| Formula | Symmetry | Case | Theory | Magnetic moment of H [μB] |
|---|---|---|---|---|
| cobalt metal | Fm-3m, cubic | H atom adsorption on the (111) surface, unreconstructed (332) vicinal with close-packed B steps (triangular microfacets) between 11.3 Å terraces, H adsorbed at the step, fcc hollow, bonded to 1 Co at the foot of the step and 2 Co of the terrace, 7.3 Å of step per adsorbate | PBEsol | 0.0 |